We ran PBEsol on a lithium-on-gold substitution in TiAu4 (C2/m) (sublattice concentration 1/24) (remark: doubtful: the average over energy may be far from the value at the Fermi level itself, and can even change the other way) and found that its DOS within ~0.4 eV of EF is 0.688 states/eV per atom.
We ran HSE06+D3(BJ) on a strontium-on-niobium substitution in 2H-niobium disulfide (P63/mmc) (sublattice concentration 1/8) (remark: doubtful: the cells may differ in a second way, such as a distortion that only some of them made, so their differences needn't come from the stated change) and found that its DOS within ~0.4 eV of EF is 0.398 states/eV per atom.